With HSE06-D3(BJ)//r2SCAN+rVV10, we obtain for the etch step (*O)3SiF + HF(g) + HF(g) → (*O)2SiF2 + *OH + HF(g) (HF breaking the Si-O back bond, with a second HF as the proton's relay) on OH-terminated α-cristobalite SiO₂(101) (4.9 single silanols/nm²) (1.63 nm² cell) (remark: r2SCAN+rVV10 missed its lab check on barriers) an energy barrier from the adsorbed state of 1.59 eV, a transition-state energy relative to the separated reactants of 0.37 eV and a transition-state energy relative to the adsorbed products of 0.50 eV.